Compound, System, Functional, Remark, Result
N vacancy close to the Si3N4/Al0.25Ga0.75N interface for the two polar orientations of Al0.25Ga0.75N, "1.4 Å into amorphous Si3N4 from interface 2 (N face, (000-1), of Al0.25Ga0.75N), site bonded to 3 Si, E_F at the Al0.25Ga0.75N VBM, relative to N2 molecules", HISS, one site in one model; not converged with the cell's size; not checked against measurements, "formation energy, charge state -1 6.45 eV"
interstitial H near the interface of nitrided SiO2 on 4H-SiC(11-20), "1.5 Å into the 4H-SiC from interface 2, bonded to 1 N at charge +1, bonded to 2 Si at charge -1, Fermi level at the VBM of 4H-SiC, against H2 molecules", HISS, one site in one model; not checked against measurements, "formation energy, charge state +1 -0.12 eV; formation energy, charge state 0 2.22 eV"
Me-amd adsorbed on Ru(10-11), "Me-amd: N,N'-dimethylacetamidinate", rev-vdW-DF2, this method missed its lab check, "formation energy (gas-phase references: CH4, NH3, H2) 2.00 eV"
TaCl adsorbed on N-terminated ε-TaN(10-11), -, r2SCAN+rVV10//rev-vdW-DF2, the same calculation in rev-vdW-DF2 missed its lab check, formation energy referenced to solid Ta and gas-phase HCl and H2 -1.46 eV
adsorbed CH2OH on Ni/Si-terminated NiSi(111), -, rev-vdW-DF2, this method missed its lab check, "formation energy (gas-phase references: CH4, H2O, H2) 0.53 eV"
SiHN(CH3)2 adsorbed on W(110), -, r2SCAN+rVV10//rev-vdW-DF2, the same calculation in rev-vdW-DF2 missed its lab check, "formation energy referenced to gas-phase CH4, NH3, SiH4 and H2 -0.83 eV"
F on O's site in amorphous In-Ga-Zn oxide (In:Ga:Zn = 2:2:1), "mean over sites, Fermi level at the conduction band minimum, against ½F2 and ½O2", HSE06 (relaxed in HSE06), "a learned potential made the glass; not checked against measurements; some sites trap no further electrons; some of its traps are shallow in r2SCAN, and may ionise in a larger cell", formation energy of the defect in the -1 charge state 0.37 eV
one added water molecule (whole or as two hydroxyls) in amorphous Ga-Zn oxide (Ga:Zn = 1:2), "at a site beside a void where it rests at charge 0 as two hydroxyls, with O bonded to Ga at 1.92 Å, Zn at 2.13 Å, Zn at 2.16 Å, and O bonded to Ga at 1.86 Å, Zn at 2.16 Å, Fermi level at the conduction band minimum, against water vapour", hybrid DFT (HSE06), "a learned potential made the glass; not checked against measurements, and a related check on crystals missed; without dispersion; one site in one model", formation energy of the defect in the 0 charge state -0.80 eV
a-InGaZnO (In:Ga:Zn = 4:1:1) with one O atom replaced by F, "Fermi level at the conduction band edge, reference states ½F2 and ½O2, oxygen site with original nearest neighbors Zn (1.96 Å) and In (2.09, 2.14, 2.20 Å)", hybrid DFT (HSE06), a learned potential made the glass; not checked against measurements; one site in one model; in a larger cell the conduction band may take its electrons, formation energy of the defect in the -1 charge state 1.61 eV
Mo(CH3NCH2)(N(CH3)2)3 adsorbed on Mo(110) precovered with 9.1 C per nm², 1.75 nm² cell, RPBE//rev-vdW-DF2, the same calculation in rev-vdW-DF2 missed its lab check on clean surfaces; the surface itself rearranges; the layer has a lower arrangement that the search missed; may include a further rebuilding of the surface, "E_form using solid Mo and CH4, NH3 and H2 gases as references 9.39 eV; adsorption energy penalty vs. the clean surface (positive = weaker binding) -0.53 eV"
F on O's site in amorphous Ga-Zn oxide (Ga:Zn = 5:1), "at an O site originally bonded to Ga at 1.83 Å, Ga at 1.84 Å, Ga at 1.92 Å, Fermi level at the conduction band minimum, against ½F2 and ½O2", hybrid DFT (HSE06), a learned potential made the glass; not checked against measurements; one site in one model, formation energy of the defect in the +1 charge state 1.02 eV
a-InGaZnO (In:Ga:Zn = 3:2:1) with one O atom replaced by F, "fourfold-coordinated O site, originally 1.89 Å from Ga, 1.94 Å from Zn, 2.18 and 2.49 Å from two In, Fermi level at the bottom of the conduction band, ½F2 and ½O2 as references", HSE06 (relaxed in HSE06), a learned potential made the glass; not checked against measurements; one site in one model, formation energy of the defect in the +1 charge state -0.74 eV
CHCHC(CHC)CHC_ads on cobalt (0001), -, RPBE//rev-vdW-DF2, the same calculation in rev-vdW-DF2 missed its lab check, formation energy relative to CH4(g) and H2(g) 10.66 eV
CH3NH/t-WSi2(112) (Si-terminated), -, RPBE//rev-vdW-DF2, the same calculation in rev-vdW-DF2 missed its lab check, "formation energy (gas-phase references: CH4, NH3, H2) 0.35 eV"
cyclo[CCHCHCHCH] adsorbed on Si-terminated MnP-type RhSi(011) (axes b < a < c), -, rev-vdW-DF2, this method missed its lab check, formation energy relative to CH4(g) and H2(g) 5.58 eV
IrO(chd) adsorbed on Ir(211), "chd: 1,3-cyclohexadiene", rev-vdW-DF2, this method missed its lab check, "E_form using solid Ir and CH4, H2O and H2 gases as references 4.53 eV"
oxygen vacancy near the a-Al2O3/a-InGa3Zn2O8 interface, "z = 4.0 Å into a-InGa3Zn2O8 (z = 0 at interface 1), bonding neighbors: 2 Ga, 1 In, E_F = 0 at the a-InGa3Zn2O8 VBM, O2 molecules as chemical potential reference", DFT (r2SCAN), one site in one model; not checked against measurements, "formation energy, charge state +1 2.83 eV; formation energy, charge state 0 4.07 eV"
F_i in a-In-Ga-Zn-O (In:Ga:Zn = 1:4:1), "fluoride site at q = -1, bond lengths F–Ga 2.06 Å and F–In 2.14 Å, E_F at the CBM, referenced to ½F2", HSE06 (relaxed in HSE06), a learned potential made the glass; not checked against measurements; one site in one model, formation energy of the defect in the -1 charge state -3.34 eV
oxygen vacancy near the a-Al2O3/a-SiO2 interface, "d = 2.1 Å into a-Al2O3 from interface 2, 3 Al nearest neighbors, E_F − E_V(a-Al2O3) = 0, O2-molecule chemical potential", hybrid DFT (HSE06), one site in one model; not checked against measurements, "formation energy, charge state 0 5.52 eV; formation energy, charge state -1 10.69 eV; formation energy, charge state -2 15.85 eV"
adsorbed RuCl on Al-terminated RuAl(100) carrying 5.6 pre-adsorbed C per nm², cell cross-section 1.07 nm^2, optB88-vdW//rev-vdW-DF2, "the same calculation in rev-vdW-DF2 missed its lab check on clean surfaces; the surface itself rearranges; the layer rearranges into a higher form than its reference, and a lower one may exist", formation energy referenced to solid Ru and gas-phase HCl and H2 -1.32 eV; adsorption energy penalty vs. the clean surface (positive = weaker binding) -0.65 eV
SiH2/t-MoSi2(112) (Si-terminated), -, r2SCAN+rVV10//rev-vdW-DF2, the same calculation in rev-vdW-DF2 missed its lab check, formation energy relative to SiH4(g) and H2(g) -0.69 eV
SiBr3 surface species on a NbSi2(10-12) slab with silicon termination, -, r2SCAN+rVV10//rev-vdW-DF2, "the same calculation in rev-vdW-DF2 missed its lab check; some starts fell apart, so it may be short-lived", "formation energy (gas-phase references: HBr, SiH4, H2) -3.46 eV"
V_O near the Al2O3/Al0.25Ga0.75N(0001) interface, "2.7 Å into amorphous Al2O3 from interface 1 (Ga face, (0001), of Al0.25Ga0.75N), site bonded to 4 Al, E_F at the Al0.25Ga0.75N VBM, relative to O2 molecules", DFT (r2SCAN), one site in one model; includes a wider rearrangement of the stack; not checked against measurements, "formation energy, charge state 0 5.96 eV"
interstitial H near the interface of Al2O3 on As-terminated In0.5Ga0.5As(001), "0.3 Å into the amorphous Al2O3 from interface 2, the lower As-terminated (001) face of In0.5Ga0.5As against Al2O3, bonded to 1 O at charge +1, bonded to 2 Al at charge -1, Fermi level at the VBM of In0.5Ga0.5As, against H2 molecules", DFT (r2SCAN), one site in one model; includes a wider rearrangement of the stack; not checked against measurements, "formation energy, charge state +1 0.33 eV"
a-InGaZnO (In:Ga:Zn = 1:1:2) with one O atom replaced by Cl, "O site with bond lengths of 1.97, 2.07 Å (O–Zn) and 2.13, 2.29 Å (O–In) before defect formation, ε_F at the CBM, μ = ½E(Cl2) and ½E(O2)", HSE06 (relaxed in HSE06), a learned potential made the glass; not checked against measurements; one site in one model, formation energy of the defect in the +1 charge state 1.73 eV
fluorine interstitial (F_i) in amorphous In-Zn oxide with In:Zn = 5:1, "site of a threefold-coordinated fluoride anion at charge -1, F–In distances of 2.19, 2.25 and 2.34 Å, Fermi energy at the conduction band edge, with respect to ½F2", DFT (r2SCAN), a learned potential made the glass; not checked against measurements; one site in one model, formation energy of the defect in the -1 charge state -2.65 eV
CH on Zn-precovered Rh(111) (15.9 Zn/nm²), cell cross-section 1.01 nm^2, optB88-vdW//rev-vdW-DF2, the same calculation in rev-vdW-DF2 missed its lab check on clean surfaces, formation energy relative to CH4(g) and H2(g) 2.91 eV; adsorption energy penalty vs. the clean surface (positive = weaker binding) 2.26 eV
adsorbed CH2CN on N/Ti-terminated TiN(100), -, optB88-vdW//rev-vdW-DF2, the same calculation in rev-vdW-DF2 missed its lab check, "formation energy (gas-phase references: CH4, NH3, H2) 2.34 eV"
oxygen vacancy near the a-Al2O3/a-InGaZnO4 interface, "layer: amorphous InGaZnO4, distance from interface 2: 0.7 Å, bonded atoms: 1 Al + 1 Ga + 1 In, Fermi level: VBM of a-InGaZnO4, reference: O2 molecules", hybrid DFT (HSE06), one site in one model; not converged with the cell's size; a lower structure may be missing; not checked against measurements, "formation energy, charge state +2 -1.28 eV"
nitrogen incorporated in place of oxygen in an amorphous Ga-Zn-O network (Ga-to-Zn ratio of 1 to 5), "for E_F at the conduction band minimum and ½N2 and ½O2 reservoirs, at the oxygen site formerly bound to zinc at 1.88 and 1.90 Å and gallium at 1.98 Å", DD-PBE0, "a learned potential made the glass; not checked against measurements, and a related check on crystals missed; one site in one model; includes a lasting rearrangement of the glass", formation energy of the defect in the +1 charge state 5.59 eV; formation energy of the defect in the -1 charge state 3.51 eV
CH3CHOH_ads on copper (111), -, optB88-vdW//rev-vdW-DF2, the same calculation in rev-vdW-DF2 missed its lab check, "formation energy (gas-phase references: CH4, H2O, H2) 2.23 eV"
a-InGaZnO (In:Ga:Zn = 2:1:2) with one O atom replaced by F, "Fermi level at the conduction band edge, reference states ½F2 and ½O2, oxygen site with original nearest neighbors Ga (1.90 Å) and Zn (2.05, 2.05, 2.05 Å)", HISS, a learned potential made the glass; not checked against measurements; one site in one model, formation energy of the defect in the +1 charge state -0.71 eV